Simulation summary

- Mo3 Nb1 Se8 [P-6m2]: rev-vdW-DF2 (remark: doubtful: it includes the strain energy of another functional's geometry) E_form -0.7 eV per atom
- Al1 Bi2 O6 Ru1 [P4/mmm]: PBEsol (remark: doubtful) density of states N(E) averaged over approximately EF ± 0.2 eV 0.365 states/eV per atom
- PdPt2 [P-3m1]: PBEsol Fermi velocity averaged over the Fermi surface 3.558 10⁵ m/s
- cubic antiperovskite Ca3NSb: r2SCAN lowest zone-center optical phonon frequency (negative if imaginary) 112.8 cm⁻¹